Simulation summary

Q: What does r²SCAN give for NdNiAl (P-62m)?
A: The pressure coefficient of the highest-frequency mode is 5.9 cm-1/GPa, the −∂ln ν/∂ln V for the topmost phonon mode is 1.60, the minimum mode Grüneisen parameter for frequencies at or above 50 cm-1 is 0.9 and the modulus of volume elasticity is 86 GPa.

Q: What does r²SCAN give for Ba2ZrTiO6 (Fm-3m)?
A: The pressure coefficient of the highest-frequency mode is 7.0 cm-1/GPa, the −∂ln ν/∂ln V for the topmost phonon mode is 1.55, the minimum mode Grüneisen parameter for frequencies at or above 50 cm-1 is -0.6 and the modulus of volume elasticity is 172 GPa.

Task: estimate the r²SCAN result for eta-Nb4Ni2C (remark: In frozen waves, with the same functional and other k-points, the mode nearest to the one at 51 cm⁻¹ lies at 62, so that frequency is doubtful).
Answer: pressure coefficient of the highest-frequency mode 3.7 cm-1/GPa, −∂ln ν/∂ln V for the topmost phonon mode 1.23, minimum mode Grüneisen parameter for frequencies at or above 50 cm-1 -2.8 and modulus of volume elasticity 219 GPa

Task: estimate the r²SCAN result for La2Hf2O7 (Cmc21).
Answer: pressure coefficient of the highest-frequency mode 3.9 cm-1/GPa, −∂ln ν/∂ln V for the topmost phonon mode 0.53 and modulus of volume elasticity 106 GPa